[MnF3(H2O)3]- (solvent: water) (distorted octahedral, sextet) was studied in B3LYP-D4/C-PCM with no outer waters, where its highest harmonic wavenumber equals 3813 cm-1. aqueous [GaCl3(OH)]⁻ (tetrahedral, singlet) was studied in B3LYP-D4/C-PCM with no outer waters, where its highest harmonic wavenumber equals 3796 cm-1.